r2SCAN run on cubic NaWO3 finished: bulk modulus = 231 GPa
r2SCAN run on barium indium tantalate (Fm-3m, No. 225) finished: bulk modulus = 160 GPa
r2SCAN run on AuCu3-type YTl3 (Pm-3m) finished: bulk modulus = 54 GPa
r2SCAN+rVV10 run on ScSI (Pmmn) finished: bulk modulus = 25 GPa
r2SCAN+U run on Mg2Nb2VO8 (C2/c) finished: bulk modulus = 151 GPa
r2SCAN run on La2InTe (Cmcm) finished: bulk modulus = 53 GPa
r2SCAN run on Zr2P3S (P4mm) finished: bulk modulus = 134 GPa
r2SCAN+rVV10 run on CoNbO4 (I41md) finished: bulk modulus = 245 GPa